First-principles data

formula	space group	case	theory	result
zirconium ditelluride	#166	nanosheet, 2 layers	r2SCAN+D3(BJ)	mean NN distance 2.905 angstrom; thickness d from the bottommost to the topmost atom 10.53 angstrom; mean layer spacing 6.982 angstrom
HfTaMn2	#123	(110) facet, 6.5 Å film	GGA-PBEsol	mean NN distance 2.584 angstrom; film thickness t from the outermost nuclear positions 4.626 angstrom; minimum interatomic distance 2.506 angstrom